Calculated properties

At the HISS level, an As vacancy near the interface of Al2O3 on cation-terminated In0.5Ga0.5As(001) (7.9 Å into the In0.5Ga0.5As from interface 2, the lower cation-terminated (001) face of In0.5Ga0.5As against Al2O3, at a site bonded to 2 Ga + 2 In) (remark: one site in one model; one charge is only metastable; the defect moves or rebonds away from this site; not converged with the cell's size; the same calculation in HSE06 missed its lab check) shows a (-1/-3) charge transition level above the VBM of In0.5Ga0.5As of 1.26 eV.